Calculated properties

Q: What does DFT-PBEsol give for a (110)-oriented film of Fe$_{4}$Ge (about 9 Å thick, with cobalt in place of the outermost iron)?
A: The total magnetic moment per atom is 1.64 μB per atom.

Task: estimate the DFT-HSE06 result for substitutional Cl on the F site (ClF) (5-fold site) in tetragonal Fr$_{4}$TlF$_{5}$ (I4) (1 of 15 replaced).
Answer: a 9.768 Å, lattice parameter c 6.232 Å, d$_{avg}$ (doped site to nearest atom) 2.818 Å and lattice volume change on a per-atom basis 3.435 %

Q: What does DFT-PBEsol give for the (10-11) surface of MgSnP (R-3m) (7.6 Å film)?
A: The E$_{surf}$ is 0.65 J/m².

Q: What does r2SCAN+D3(BJ) give for substitutional I on the Te site (ITe) (next to 3 Ga) in a sheet of In$_{2}$Ga$_{4}$Te$_{3}$S$_{3}$ (1 of 9 replaced) (remark: doubtful)?
A: The substitution energy is 0.91 eV.

Task: estimate the DFT-r2SCAN result for substitutional Au on the Ni site (AuNi) (next to 4 C) in tetragonal CsNiC$_{2}$N$_{2}$Cl (I4/mmm) (1 of 4 replaced).
Answer: maximum local spin moment 1.610 Bohr magnetons

Q: What does DFT-HSE06 give for a neutral Ti vacancy (VTi) (site 1 of 3) in monoclinic Rb$_{2}$Ti$_{6}$O$_{13}$ (C2/m) (42-atom host supercell)?
A: The mean outward NN displacement Δr around the defect is -0.046 Å and the maximum change in position of a host atom is 1.190 Å.

Task: estimate the DFT-HSE06 result for a (100) slab of monoclinic RuNi$_{4}$Al$_{5}$ (C2/m) (5.9 Å thick film).
Answer: density of states within about 0.2 eV of the Fermi energy 0.305 states/eV per atom

Q: What does MACE-MPA-0 (machine-learned potential) give for the (101) surface of Hf4ZrCo5 (P4/mmm) (9.2 Å film)?
A: The E$_{surf}$ is 2.11 J/m².

Q: What does DFT-PBEsol give for trigonal KMgSbBr$_{6}$ (P312)?
A: The elastic stiffness c44 is 5.66 GPa, the highest Γ-point phonon frequency of the simulation cell is 247.6 1/cm, the Voigt-Reuss-Hill Poisson ratio ν$_{VRH}$ is 0.319, the speed of sound (longitudinal, polycrystalline) is 2.384 km s⁻¹, the transverse elastic wave velocity in the polycrystal is 1.229 km s⁻¹ and the θ$_{D}$^el is 126.2 K.

Q: What does DFT (LDA) give for a neutral Sn vacancy (VSn) in tetragonal InGa$_{2}$Sn (P4/nmm) (32-atom host supercell) (remark: doubtful)?
A: The density of states within about 0.4 eV of the Fermi energy is 0.508 states/eV per atom.

Q: What does DFT-PBEsol give for Au substituting for Zn in Ca2Zn3Al (P63/mmc) (1 in 18)?
A: The substitution energy is -1.01 eV.

Task: estimate the DFT-HSE06 result for a (010) slab of orthorhombic Y$_{2}$Se$_{2}$Te (Immm) (8.4 Å thick film).
Answer: mean nearest-neighbour (NN) spacing 2.831 Å, slab thickness between the outermost nuclei 6.814 Å and minimum distance between any two atoms 2.722 Å